Computed values

Within LDA, a neutral sulfur-on-molybdenum antisite (site 4 of 4) in Mo$_4$S$_5$Se$_3$ (P3m1) (relative to the pure elements, supercell of 36 atoms) (remark: doubtful: it includes the strain energy of another functional's geometry) is found to have a formation energy of 5.61 eV.

Within PBEsol, the hexagonal close-packed zirconium(10$\bar{1}$0) surface (16.5 Å thin film) is found to have a density of states within about 0.2 eV of the Fermi level of 1.204 states/eV per atom.

Within PBE, Pd$_6$SiGe$_2$ (P$\bar{6}$) (remark: doubtful: it includes the strain energy of another functional's geometry) is found to have an energy of mixing from Pd2Si and Pd2Ge in the P-62m structure of 5.129 meV/atom.

Within SevenNet-l3i5 (machine-learned potential), Pb4Te3S (Pm-3m) is found to have a highest zone-centre vibration of the computed cell of 77.49 cm⁻¹.

Within PBE, the (010) surface of B3N2P (Cm) (6.7 Å film) is found to have an ionization potential of 5.67 eV.

Experiment gives MgO (Fm-3m) an electron affinity of 0.85 eV. Within HSE06@PBE, the (001) surface of MgO (Fm-3m) (4.2 Å film) is found to have an electron affinity of 1.60 eV.

A substitutional scandium impurity at the tantalum site in intermetallic TaMoCo$_6$ (P4/mmm) (1 in every 4 substituted) was studied in r2SCAN (remark: doubtful: it includes the strain energy of another functional's geometry), where its substitution energy equals 0.32 eV.

Within PBEsol, a neutral nitrogen vacancy defect in wurtzite aluminum nitride (36-site supercell, μ_N at the N-rich limit) (remark: doubtful: it includes the strain energy of another functional's geometry) is found to have a formation energy of 6.09 eV.

the GeSc$_2$Se$_2$Te$_2$(010) surface (Imm2) (14.2 Å thin film) was studied in PBEsol, where its ionization potential equals 4.83 eV.

A substitutional bismuth impurity at the silicon site in α-diplatinum silicide (1 in every 8 substituted) was studied in PBEsol (remark: doubtful), where its substitution energy equals 3.50 eV.

the orthorhombic lithium magnesium nitride(001) surface (12.5 Å thin film) was studied in PBEsol, where its mean distance to the nearest neighbour equals 2.028 Å, its distance between the film's outermost nuclei equals 11.83 Å and its shortest distance between two atoms equals 1.826 Å.

Neutral interstitial fluorine in magnesium cadmium zinc oxide MgCdZn$_4$O$_6$ (P1) (24 atoms per supercell) was studied in HSE06 (remark: doubtful: the moment doesn't fit the electron count, so bands are partly filled on this k-mesh), where its calculated widest gap near the Fermi level equals 2.205 eV, its calculated gap between filled and empty levels equals 0.000 eV, its net spin moment of the cell equals 0.500 μB and its largest spin moment on one atom equals 0.189 μB.

Within PBE, the (001) surface of Ti2Pd3 (Cmcm) (9.1 Å film) (remark: doubtful: it includes the strain energy of another functional's geometry) is found to have a surface energy of 1.49 J/m².

A two-dimensional crystal of titanium tin sulfide TiSnS$_4$ (P2/m) (3-layer slab) was studied in LDA (remark: doubtful), where its density of states within about 0.2 eV of the Fermi level equals 0.195 states/eV per atom.

Within PBEsol, a neutral lithium vacancy defect in LiAl (lithium aluminide) (R$\bar{3}$m) (biaxial ε$_∥$ = +2% on (111), 32 atoms/cell) is found to have a density of states within about 0.4 eV of the Fermi level of 0.147 states/eV per atom.

Within LDA, a two-dimensional crystal of TaNbSe$_2$Te$_2$ (Cm) (thickness 1 layer) (remark: doubtful) is found to have a work function of 5.29 eV.